- cotunnite-type ThS2, 300 K: DFT-r2SCAN third- to second-order force ratio F3/F2 in percent at classical thermal displacements 15, percentage of the inverse lifetime of heat-carrying phonons due to four-phonon collisions 11, off-diagonal contribution to lattice thermal conductivity in percent 7
- BaSO3 (Pm): DFT-r2SCAN wavenumber of the most intense infrared band 900 cm⁻¹, infrared intensity IIR of the strongest IR-active phonon 829 km/mol, infrared intensity sum 2446 km/mol, highest polar LO phonon frequency 992 cm⁻¹
- YPdCuSi2 (I-4m2): DFT-r2SCAN intraband plasma frequency Ωp 5.5 eV, root mean square electron velocity on the Fermi surface 0.78 ×10⁶ m/s, total DOS at the Fermi level (both spins) 0.32 per eV per atom, Eliashberg coupling constant λ 0.30, transport electron-phonon coupling constant 0.31, energy below which phonons contribute 50% of the transport coupling constant λtr 17 meV
- SrTeSe2 (Pm): DFT-r2SCAN powder SHG coefficient 420 pm/V, largest nonlinear optical coefficient d with fundamental and second harmonic polarised in the same direction 695 pm/V, Miller's rule coefficient Δ 0.383 pm/V
- BiInTa2O8 (P-1), n-type conduction: HSE06+SOC 900 K Seebeck coefficient when doped to 1e+18 carriers per cubic centimeter -775 μV/K, 900 K Seebeck coefficient when doped to 1e+19 carriers per cubic centimeter -577 μV/K, 900 K Seebeck coefficient when doped to 1e+20 carriers per cubic centimeter -378 μV/K, 900 K Seebeck coefficient when doped to 1e+21 carriers per cubic centimeter -179 μV/K
- Ir3Ge7-type Mo3Sb7: PBEsol+SOC phonon cutoff energy 31 meV
- beta-GaO(OH): DFT-r2SCAN (remark: signs depend on the cell's orientation) second harmonic generation (SHG) coefficient d32 -0.91 pm/V, second harmonic generation (SHG) coefficient d31 0.86 pm/V, second harmonic generation (SHG) coefficient d33 -0.19 pm/V
- Ba3(BO3)(PO4) (P6_3mc), valence-band holes: r2SCAN+SOC 900 K Seebeck coefficient when doped to 1e+18 carriers per cubic centimeter 723 μV/K, 900 K Seebeck coefficient when doped to 1e+19 carriers per cubic centimeter 524 μV/K, 900 K Seebeck coefficient when doped to 1e+20 carriers per cubic centimeter 326 μV/K, 900 K Seebeck coefficient when doped to 1e+21 carriers per cubic centimeter 130 μV/K